DFT results

DFT (r2SCAN) run on TiTa2Nb2 (space group C2/m, monoclinic), (1 1 0) face, 8.7 Å thick finished: work function = 4.0 eV
r2SCAN+SOC run on SrCuGaSi2 (space group I-4m2, tetragonal), (1 0 0) face, 6.4 Å thick finished: work function = 3.9 eV
HISS run on SrRhGe3 (space group I4mm, tetragonal), (1 0 0) face, 4.4 Å thick finished: work function = 3.9 eV
hybrid DFT (HSE06) run on ZrTaC (space group C2/m, monoclinic), (1 1 0) face, 9.1 Å thick finished: work function = 2.9 eV
DFT (LDA) run on HfZrTaSe6 (space group R3), sheet, 1 layer finished: work function = 5.3 eV
DFT (r2SCAN) run on InGa3Se4, neutral gallium vacancy defect (site 1 of 3) in a sheet, calculated in a cell of 32 atoms (remark: doubtful) finished: work function = 5.9 eV
DFT (r2SCAN) run on Sc7Rh2Se2 (space group Imm2, orthorhombic), (0 1 0) face, 7.0 Å thick finished: work function = 3.8 eV
N12 run on MgLaIrSi2 (space group I-4m2, tetragonal), (1 0 0) face, 6.2 Å thick finished: work function = 3.5 eV
mBEEF run on Pd6AuSb2 (space group C2/m, monoclinic), (0 1 0) face, 8.3 Å thick finished: work function = 4.8 eV
DFT-PBEsol run on Mg2Sc2Zr (space group I4/mmm), (101) surface, 9.5 Å film finished: work function = 3.4 eV
GAM run on AgCu (space group P21/m, monoclinic), (0 0 1) face, 17.9 Å thick finished: work function = 4.1 eV
DFT-PBEsol run on YAlSi2 (space group P-3m1, trigonal), (10-11) face, 6.7 Å thick finished: work function = 4.3 eV
DFT (LDA) run on LaNiCu2 (space group P-1), (110) surface, 12.1 Å film finished: work function = 3.4 eV
DFT (r2SCAN) run on RhNi3Al4 (space group P4/mmm, tetragonal), (1 1 0) face, 6.1 Å thick (remark: doubtful: the k-mesh, or the interpolation on it, may be too coarse) finished: work function = 4.8 eV
DFT (r2SCAN) run on LaPtPdIn (space group R3m, rhombohedral), (11-20) face, 4.6 Å thick finished: work function = 3.8 eV
r2SCAN+SOC run on Sr3RhN3 (space group P63/m), (0001) surface, 13.1 Å film finished: work function = 2.8 eV
DFT-PBEsol run on Pd5Sn (space group C2/m, monoclinic), (1 0 0) face, 12.4 Å thick finished: work function = 4.7 eV
DFT (LDA) run on Si3CGe2 (space group P3m1), (11-20) surface, 5.5 Å film finished: work function = 5.1 eV
DFT (r2SCAN) run on ZrCoGe (space group Pnma, orthorhombic), (0 1 0) face, 7.8 Å thick finished: work function = 4.3 eV
vdW-DF3-opt2 run on CoPt2Ge4 (space group C2/m), (110) surface, 9.5 Å film finished: work function = 4.8 eV
DFT-PBEsol run on Ti3Al7 (space group C2/m, monoclinic), (1 1 0) face, 11.2 Å thick finished: work function = 4.1 eV
DFT (r2SCAN) run on Ta2NbCN2 (space group P3m1, trigonal), (11-20) face, 8.9 Å thick finished: work function = 4.5 eV
DFT-PBEsol run on CaCu4P2 (space group P42/mnm, tetragonal), (0 0 1) face, 5.6 Å thick finished: work function = 4.3 eV
HISS+SOC run on Sc3Pt2Al (space group Immm), (100) surface, 5.3 Å film finished: work function = 3.6 eV